Computed values

ZrCo$_{3}$B$_{2}$ (space group P6/mmm)
functional: MACE-MPA-0 (machine-learned potential)
formation energy per atom: -0.57 eV/atom